First-principles data

formula, space group, case, functional, volume [Å³/atom]
AlAsInSb, #156, -, GGA-PBE, 29.9
HfO8SiSn2, #47, (001)-plane biaxial strain: -2%, GGA-PBEsol, 10.9
CSi11, #6, (001)-plane biaxial strain: -1%, GGA-PBE, 18.2
tantalum monoarsenide, #225, -, optB88-vdW, 18.4
C8SiSn, #8, -, GFN1-xTB (tight binding), 7.9
Ge4O16Si2SnZr, #8, uniaxially strained by -2.4% along [001], SevenNet-0 (machine-learned potential), 9.9
Al6CoRu3, #156, uniaxially strained by -0.5% along [1-100], GGA-PBEsol, 14.8
vanadium(IV) sulfide, #164, (0001)-plane biaxial strain: +1.2%, LDA, 15.8
H4NaRb3, #47, uniaxially strained by -0.5% along [010], GGA-PBE, 24.0
EuBaHfTiO6, F-43m, -1% biaxial strain in the (001) plane, GGA-PBE, 13.3
InMoTa2, #225, -, GGA-PBEsol, 17.6
AgOSSb, #156, -, GGA-PBEsol, 19.8